| compound | system | functional | I-Hf bond distance [Å] | height z (z = 0 at the top heavy atom of the adsorbate-free surface) [Å] |
|---|---|---|---|---|
| clean ($\bar{1}$11)-oriented monoclinic ZrO$_2$ surface | I atom (bonded to Hf) of intact adsorbed HfI4, areal coverage of 0.75 per square nanometer | r2SCAN+rVV10 | 2.74 | 3.9 |